When the loss of SiH₃ from Se(SiH₃)Cl to give SeCl in the gas phase is calculated with B2GP-PLYP-D3(BJ)//ωB97X-D3(BJ) (remark: not checked against measurements), the energy required to break the bond at T = 0 K is 2.98 eV. We ran ωB97M-V//ωB97X-D3(BJ) on the gas-phase dissociation Mo(EtCp)2 → Mo(EtCp) + EtCp (remark: not checked against measurements) and found that its energy required to break the bond at T = 0 K is 5.56 eV. We ran CCSD(T)//ωB97X-D3(BJ) on gas-phase MoHCl₃ fragmenting into MoHCl₂ and atomic chlorine (remark: not checked against measurements) and found that its energy required to break the bond at T = 0 K is 3.87 eV. We ran r2SCAN-D4//ωB97X-D3(BJ) on the gas-phase dissociation SiH2(NEtMe) → SiH2 + NEtMe (remark: not checked against measurements) and found that its energy required to break the bond at T = 0 K is 3.06 eV.